Hf<sub>3</sub>Zn<sub>2</sub>In(110) surface (P4/mmm), 8.5 Å film by r2SCAN → work function φ 4.0 eV
CaHgSn (P63mc), (10-10) surface, 4.2 Å film by LDA → D(E) averaged from about 0.2 eV below to about 0.2 eV above E<sub>F</sub> 0.483 states/eV per atom